Computed values

monoclinic BiSb3S6 [Cm, no. 8] (at 1 GPa) was studied in HSE06+D3(BJ), where its calculated electronic band gap equals 0.93 eV.